Simulation summary

Sc₂PBi [P6₃/mmc, no. 194]
functional: PET-OMat-S (machine-learned potential)
elastic constant C44: 50.53 GPa
Poisson's ratio (Hill average): 0.317

V₂Ti₂O₇ [P1̄, no. 2]
functional: DFT (r2SCAN)
magnetic moment: 0.36 μB per atom

Ca₄Se₃(101̄1) surface [R3̄m, no. 166], film 3.5 angstroms in thickness
functional: DFT (PBEsol)
work function: 2.95 eV

TlNO2 [P3121]
functional: DFT (r2SCAN)
electron effective mass: 1.05 electron masses